First-principles data

- H loss from adsorbed NH3 to give NH2* and H* on Mo(321) after preadsorption of 2.4 C5H5 per nm², 1.67 nm² cell: r²SCAN+rVV10//rev-vdW-DF2 (remark: the same calculation in rev-vdW-DF2 missed its lab check on clean surfaces' barriers; the layer has a lower arrangement that the search missed; any barrier to entering the layer is left out) TS energy vs. gas-phase reactant -0.08 eV
- the reaction Ru(CH2CHCHCH2)(PhEt)* → Ru(CH2CHCHCH2)* + PhEt* on Ru(10-15) precovered with 11.8 H per nm², 1.69 nm² cell, PhEt: ethylbenzene: RPBE//rev-vdW-DF2 TS energy vs. gas-phase reactant 0.19 eV
- reaction Rh(C2H4)2(acac)* → Rh(C2H4)2* + acac* on Rh(211) precovered with 7.9 O per nm², 1.78 nm² cell, acac: acetylacetonate: optB88-vdW//rev-vdW-DF2 (remark: the same calculation in rev-vdW-DF2 missed its lab check on clean surfaces' barriers; the barrier may be too high, as the path starts above the reactants' lowest state; the saddle has no imaginary mode on a rigid slab; the layer rearranges into a higher form than its reference, and a lower one may exist; any barrier to entering the layer is left out; DFT didn't follow the whole path) TS energy vs. gas-phase reactant -0.42 eV
- Ir(acac)(CO)2* → Ir(CO)2* + acac* step on Ir(211) with 7.7 NH per 100 Å² preadsorbed, 1.82 nm² cell, acac: acetylacetonate: r²SCAN+rVV10//rev-vdW-DF2 (remark: the same calculation in rev-vdW-DF2 missed its lab check on clean surfaces' barriers) TS energy vs. gas-phase reactant -2.50 eV, coverage-induced shift of the transition-state energy from its clean-surface value, both relative to the gas phase 2.49 eV